DFT-PBE predicts that orthorhombic HgZn2MgSe4 (Pmm2) (-0.5% equibiaxial strain in (001)) has an energy relative to the unstrained cell of 0.278 meV/atom and a mean in-plane stress, positive in tension of -0.282 GPa.
DFT-PBEsol gives MgCd2SeTe2 (Cm) (-1.5% uniaxial strain along [010]) an energy relative to the unstrained cell of 0.964 meV/atom and a uniaxial stress, positive in tension of -0.605 GPa.
DFT-PBEsol predicts that orthorhombic NaHZnSiO4 (P212121) (+0.75% equibiaxial strain in (100)) has an energy relative to the unstrained cell of 0.426 meV/atom and a mean in-plane stress, positive in tension of 1.076 GPa.
PET-MAD-S 1.6 (machine-learned potential) predicts that tetragonal NiCu3 (I4/mmm) (+2% [100] uniaxial strain) has an energy relative to the unstrained cell of 1.572 meV/atom and a uniaxial stress, positive in tension of 2.347 GPa.
DFT-PBEsol predicts that a sheet of BiTeI (+2% biaxial strain in its plane) has an energy relative to the unstrained cell of 4.330 meV/atom and a mean in-plane stress, positive in tension of 0.673 N/m.
PET-OMat-S (machine-learned potential) gives hexagonal RhFeGe (P-62m) (shear strain of +4.5% between the [11-20] and [1-100] directions) an energy relative to the unstrained cell of 4.107 meV/atom and a shear stress of 2.071 GPa.
GFN1-xTB (tight binding) predicts that monoclinic ordered In0.75Al0.25N (Pm) (-0.75% [010] uniaxial strain) has an energy relative to the unstrained cell of 0.259 meV/atom and a uniaxial stress, positive in tension of -0.707 GPa.
DFT-PBE gives cubic cesium cadmium chloride (+1.5% equibiaxial strain in (001)) an energy relative to the unstrained cell of 2.266 meV/atom and a mean in-plane stress, positive in tension of 0.776 GPa.
MACE-MPA-0 (machine-learned potential) gives rhombohedral ordered PbS0.5Se0.5 (R-3m) (shear strain of +4.5% between the [1-100] and [0001] directions) an energy relative to the unstrained cell of 6.239 meV/atom and a shear stress of 1.563 GPa.
PET-OMat-S (machine-learned potential) gives tetragonal Ti2Sr2Sb2OF2 (I4/mmm) (+1.5% equibiaxial strain in (001)) an energy relative to the unstrained cell of 4.359 meV/atom and a mean in-plane stress, positive in tension of 2.192 GPa.
DFT-PBE gives monoclinic Al2GaN3 (Cm) (+2% [100] uniaxial strain) an energy relative to the unstrained cell of 3.782 meV/atom and a uniaxial stress, positive in tension of 5.597 GPa.
PET-MAD-S 1.6 (machine-learned potential) predicts that cubic GaMo6As (Pm-3) (-2% equibiaxial strain in (001)) has an energy relative to the unstrained cell of 17.64 meV/atom and a mean in-plane stress, positive in tension of -9.964 GPa.
Tersoff (force field) predicts that β-quartz silica (shear strain of +2.4% between the [0001] and [11-20] directions) has an energy relative to the unstrained cell of -0.478 meV/atom and a shear stress of -0.172 GPa.
DFT-PBE gives monoclinic Al2In2As2SbP (Pm) (+1% equibiaxial strain in (100)) an energy relative to the unstrained cell of 1.375 meV/atom and a mean in-plane stress, positive in tension of 0.809 GPa.
rigid-ion Morse (force field) predicts that rhombohedral scandia (R-3c) (-3% [1-100] uniaxial strain) has an energy relative to the unstrained cell of 8.369 meV/atom and a uniaxial stress, positive in tension of -7.583 GPa.
PET-OMat-S+D3(BJ) (machine-learned potential) predicts that monoclinic ordered Ge0.5Si2.5N4 (Pm) (shear strain of +4.5% between the [010] and [001] directions) has an energy relative to the unstrained cell of 6.094 meV/atom and a shear stress of 4.099 GPa.
PET-MAD-S 1.6 (machine-learned potential) predicts that hexagonal In2Mg2O5 (P63/mmc) (+1% equibiaxial strain in (11-20)) has an energy relative to the unstrained cell of 1.403 meV/atom and a mean in-plane stress, positive in tension of 1.749 GPa.
PET-OMat-S (machine-learned potential) gives Ti2NbTa2C5 (R3m) (-1% uniaxial strain along [1-100]) an energy relative to the unstrained cell of 1.425 meV/atom and a uniaxial stress, positive in tension of -4.224 GPa.
PET-OMAD-S (machine-learned potential) predicts that rhombohedral ordered ZnS0.5Te0.5 (R3m) (+0.8% equibiaxial strain in (0001)) has an energy relative to the unstrained cell of 1.014 meV/atom and a mean in-plane stress, positive in tension of 0.913 GPa.
revPBE gives monoclinic titanium orthosilicate (C2) (+3% [001] uniaxial strain) an energy relative to the unstrained cell of 3.149 meV/atom and a uniaxial stress, positive in tension of 0.923 GPa.
MACE-MPA-0 (machine-learned potential) predicts that tetragonal ZnNdSbO (P4/nmm) (+0.75% equibiaxial strain in (001)) has an energy relative to the unstrained cell of 0.943 meV/atom and a mean in-plane stress, positive in tension of 0.940 GPa.
PBE+D3 predicts that wurtzite InN (P63mc) (+0.5% biaxial strain in the (0001) plane) has an energy relative to the unstrained cell of 0.591 meV/atom and a mean in-plane stress, positive in tension of 1.171 GPa.
MACE-MPA-0 (machine-learned potential) predicts that orthorhombic NiFeB (Fmmm) (-2% equibiaxial strain in (010)) has an energy relative to the unstrained cell of 10.07 meV/atom and a mean in-plane stress, positive in tension of -9.282 GPa.
SevenNet-0+D3(BJ) (machine-learned potential) gives rhombohedral AlCr2VO6 (R3) (+2% equibiaxial strain in (0001)) (remark: not the ground state) an energy relative to the unstrained cell of 6.831 meV/atom and a mean in-plane stress, positive in tension of 5.540 GPa.